| Compound | Space group | Case | Method | Remark | Result |
|---|---|---|---|---|---|
| H2MnAsO5 | C2/c | neutral As_Mn, supercell size: 36 atoms | LDA | not the ground state | M_tot per cell 12 μB; largest on-site spin moment 3.529 μB |
| rocksalt chromium nitride | - | Ti_Cr, on 1 of 16 sublattice sites | r²SCAN | not the ground state; doubtful | M_tot per cell 42.52 μB |
| GaRhSe3 | - | neutral V_Rh in a sheet, supercell size: 20 atoms | GGA-PBEsol | doubtful: the cell, or its vacuum, may be too small for this result | M_tot per cell 0.105 μB; largest on-site spin moment 0.021 μB |
| 4H-germanium carbide | - | neutral V_Ge (site 2 of 2), supercell size: 32 atoms | B1WC | doubtful | M_tot per cell 0.500 μB; largest on-site spin moment 0.362 μB |
| NiTa2O6 | P42/mnm | Mn substituting for Ta, 1 in 8 | HSE06 | doubtful | M_tot per cell 10 μB |
| RhRb4O5 | I4 | F_O (site 1 of 2), on 1 of 15 sublattice sites | GGA-PBEsol | doubtful: the moment doesn't fit the electron count, so bands are partly filled on this k-mesh | M_tot per cell 3.494 μB; largest on-site spin moment 1.139 μB |
| CdTlRbSe2 | C2/m | P_Se (3-fold site), on 1 of 12 sublattice sites | r²SCAN+D4 | - | M_tot per cell 1 μB; largest on-site spin moment 0.379 μB |
| clinopyroxene MnCaSi2O6 | - | vanadium at the Si position, on 1 of 8 sublattice sites | r²SCAN | not the ground state | M_tot per cell 21 μB; largest on-site spin moment 4.361 μB |
| copper(II) tantalate | Imm2 | Au_Cu, on 1 of 4 sublattice sites | GGA-PBEsol | - | M_tot per cell 2 μB; largest on-site spin moment 0.521 μB |
| Mg2Cd3SSe4 | Cm | neutral Mg vacancy (next to 3 S and 1 Se), 30-atom cell | TASK | doubtful: the moment doesn't fit the electron count, so bands are partly filled on this k-mesh | M_tot per cell 1.577 μB; largest on-site spin moment 0.201 μB |
| antiperovskite SnSr3O | - | S_Sn, on 1 of 8 sublattice sites | HSE06 | - | M_tot per cell 1.999 μB; largest on-site spin moment 0.025 μB |
| MgAl2O4 spinel | Fd-3m | Bi substituting for Mg, 1 in 8 | LDA | - | M_tot per cell 0.998 μB; largest on-site spin moment 0.851 μB |
| Ag3RuCa2O6 | C2/m | Hg_Ag (3-fold site), on 1 of 9 sublattice sites | r²SCAN+D3(BJ) | not the ground state | M_tot per cell 8 μB; largest on-site spin moment 1.739 μB |
| ZnHg5Te6 | P3m1 | neutral V_Hg (site 5 of 5), supercell size: 48 atoms | TM | doubtful: the moment doesn't fit the electron count, so bands are partly filled on this k-mesh | M_tot per cell 1.121 μB; largest on-site spin moment 0.067 μB |
| Ag3NO3Se | R3c | P_Se, on 1 of 4 sublattice sites | HLE17 | - | M_tot per cell 1 μB; largest on-site spin moment 0.384 μB |
| Al2HgSeTe3 | P1 | Sb_Se, on 1 of 5 sublattice sites | r²SCAN+rVV10 | - | M_tot per cell 1 μB; largest on-site spin moment 0.329 μB |